Computed values

Pb2Ti4O9F2 (space group C2/m) by optB88-vdW → computed lowest direct bandgap 2.611 eV
Sc8AsP5S2 (space group Immm) by HSEsol → electronic density of states near the Fermi level (within about 0.4 eV) 0.191 states/eV per atom